formula; symmetry; system; method; remark; magnetic moment per atom [Bohr magnetons per atom]
monoclinic KSmPdO₃; C2/m; (100) slab, 6.3 Å thick; HLE17; -; 0.83
rhombohedral VTlF₂; R-3m; -; HSEsol; -; 0.75
tetragonal Rh₄Co₅; I4/mmm; -; rev-vdW-DF2; -; 0.99
Ta2RuFe3; P63/mmc; (10-10) surface, 12.4 Å film; HSE06; -; 1.45
Sc2Co3CuAu3; Cm; -; BEEF-vdW; -; 0.36
tetragonal Ti₃Mo₂Co; P4/mmm; (101) slab, 11.6 Å thick; optB88-vdW; -; 0.00
orthorhombic CrCo₅; Amm2; (010) slab, 4.9 Å thick; PBEsol; -; 1.21
orthorhombic LaCo₂AsN; Cmcm; (100) slab, 7.5 Å thick; r2SCAN+rVV10; -; 0.46
FrRuF6; R-3m; (11-20) surface, 8.1 Å film; HSE06; -; 0.38
Fe₄Ni₅; -; thin (100)-oriented layer, film thickness ~11 Å, {110}-oriented with respect to the parent cubic axes, Ru in place of the outermost Fe; PBEsol; -; 1.39
monoclinic MnAu₈Cu₂; C2/m; (001) slab, 12.1 Å thick; r2SCAN; -; 0.41
triclinic Mg₄Zn₂CoNiF₁₆; P-1; -; PBEsol; -; 0.21
monoclinic MoTlOCl₄; C2; -; LDA; doubtful; 0.09
tetragonal IrRh₂Co₅; I4/mmm; -; r2SCAN; -; 1.58
Ti3VCo4; P4/mmm; (110) surface, 8.3 Å film; r2SCAN; doubtful; 0.25
trigonal Fe₅Co; P-3m1; (11-20) slab, 7.9 Å thick; HSE06; -; 2.69
rhombohedral CoPtNiAl; R3m; (11-20) slab, 4.0 Å thick; HSE06; -; 0.74
Sr2FeReO6; I4/m; (100) surface, 11.0 Å film; HSE06; doubtful; 0.40
tetragonal CoPt₄Ni₄; I4/mmm; (100) slab, 11.9 Å thick; HSE06; -; 0.88
monoclinic Mn₂Co₅; C2/m; -; PBEsol; -; 1.10
Co₂Ni₂Cu; -; thin (10-10)-oriented layer, ≈8-Å-thick layer with the outermost Ni substituted by Ir, indices in the ordered crystal's lattice basis; PBEsol; -; 0.89
tetragonal NiFe; P4/nmm; (100) slab, 7.3 Å thick; r2SCAN; -; 1.80
hexagonal UAu₂; P6/mmm; (10-10) slab, 12.4 Å thick; rVV10; not the ground state; 1.02
VNbO4; C2/m; -; vdW-DF; -; 0.33